First-principles data

1. clean (0001) surface of ruthenium, reaction Ru(tmm)(CO)3 → C7H5O3Ru* + H* (by C-H scission; Ru(tmm)(CO)3 = tricarbonyl(trimethylenemethane)ruthenium) at a full inhibitor layer of methanesulfonic acid (bound by MeSO3H → CH3SO3* + ½ H2; 5.7 per nm²), supercell area 1.57 nm², p_gas = 10 Pa: transition-state theory on r²SCAN+rVV10 (remark: not checked against measurements; a higher saddle may lie on the way; an inhibitor lifts off the surface, over an unknown barrier; includes a rearrangement of the surface; the inhibitors move aside, over an unknown barrier; with estimated vibrations) log10 of the prefactor of the reaction from the adsorbed state in s⁻¹ at 250 °C 12.5, log10 of the surface reaction rate constant relative to the adsorbed state, k in s⁻¹, T = 250 °C -14.1
2. OH-terminated amorphous Al2O3 (7.2 OH nm⁻²), reaction AlMe3 → AlMe2* + Me* (AlMe3 = trimethylaluminium) at a full inhibitor layer of aniline (bound by aniline + OH* → C6H6N* + H2O; 4.5 per nm²), supercell area 1.11 nm², p_gas = 10 Pa: transition-state theory on r²SCAN+rVV10 (remark: not checked against measurements; from a constrained structure, not a true saddle; one patch of a glass that a learned potential made; the slab has a lower form; with estimated vibrations) log10 of the prefactor of the reaction from the adsorbed state in s⁻¹ at 250 °C 14.0, log10 of the surface reaction rate constant relative to the adsorbed state, k in s⁻¹, T = 250 °C -5.5
3. OH-terminated amorphous SiO2 (4.1 OH nm⁻²), reaction [C4H7O2]* + MoO2Cl2 → Cl* + [C4H7O2]MoO2Cl at a full inhibitor layer of butanoic acid (bound by nPrCOOH + OH* → C4H7O2* + H2O; 3.4 per nm²), less one molecule per cell,, supercell area 1.45 nm², p_gas = 10 Pa: transition-state theory on r²SCAN+rVV10 (remark: not checked against measurements; from a constrained structure, not a true saddle; one patch of a glass that a learned potential made; the slab has a lower form; with estimated vibrations) log10 of the prefactor of the reaction from the adsorbed state in s⁻¹ at 400 °C 13.2, log10 of the surface reaction rate constant relative to the adsorbed state, k in s⁻¹, T = 400 °C 1.3
4. amorphous Si3N4 with 4.3 NH2 and 4.3 NH per nm², reaction [C6H4N3]* + Ru(tmm)(CO)3 → [C6H4N3]Ru(tmm)(CO)2* + CO (Ru(tmm)(CO)3 = tricarbonyl(trimethylenemethane)ruthenium) at a full inhibitor layer of benzotriazole (bound by benzotriazole + NH2* → C6H4N3* + NH3; 3.4 per nm²), 1.16 nm² cell, gas at 10 Pa: transition-state theory on r²SCAN+rVV10 (remark: not checked against measurements; from a constrained structure, not a true saddle; its edge-sharing tetrahedra may be unusually reactive; one patch of a glass that a learned potential made; the slab has a lower form; with estimated vibrations) log10 of the prefactor of the reaction from the adsorbed state in s⁻¹ at 250 °C 13.5, log10 of the surface reaction rate constant relative to the adsorbed state, k in s⁻¹, T = 250 °C -25.0